Simulation summary

Sn2SeTe3 (space group P3m1) by rev-vdW-DF2 → DOS within ~0.2 eV of EF 0.599 states/eV per atom
MnHgSeTe (space group P3m1) by DFT (LDA) (remark: not the ground state) → DOS within ~0.2 eV of EF 0.363 states/eV per atom, average vF 2.062 10⁵ m/s, spin polarization around the Fermi energy -49.62 %, maximum local spin moment 4.019 μ_B
intermetallic RhCu (space group P-6m2) by DFT-PBEsol → DOS within ~0.2 eV of EF 1.408 states/eV per atom, average vF 2.767 10⁵ m/s, spin polarization around the Fermi energy -9.11 %, maximum local spin moment 0.211 μ_B
NbWO4 (space group I-4m2) by DFT-r2SCAN → DOS within ~0.2 eV of EF 0.229 states/eV per atom
Pb2ZrNbO6 (space group P4mm) by DFT-PBEsol → DOS within ~0.2 eV of EF 0.284 states/eV per atom, ΔE relative to P4/mmm -9.29 meV/atom
GeSn2 (space group P-3m1), pressure: 4.5 GPa by DFT-PBE → DOS within ~0.2 eV of EF 0.079 states/eV per atom
intermetallic AgCuPdSn (space group Pmm2) by DFT-PBEsol → DOS within ~0.2 eV of EF 0.326 states/eV per atom
HfNbCN (space group P3m1), on the lattice of HfZrCN by PW91 → DOS within ~0.2 eV of EF 0.177 states/eV per atom, average vF 4.349 10⁵ m/s
In4NPAs2 (space group R3m) by DFT-PBE → DOS within ~0.2 eV of EF 0.101 states/eV per atom
manganese zinc oxide (Mn3ZnO4) (space group R-3m) by SCAN → DOS within ~0.2 eV of EF 0.030 states/eV per atom, spin polarization around the Fermi energy 59.22 %, maximum local spin moment 4.539 μ_B
barium bismuth niobium oxide (Ba2BiNbO6) (space group P4/mmm) by revPBE → DOS within ~0.2 eV of EF 0.132 states/eV per atom
Ni2GeSi (space group Pmc21), [010], [001] shear strain component = +2.25% by DFT-PBEsol → DOS within ~0.2 eV of EF 0.307 states/eV per atom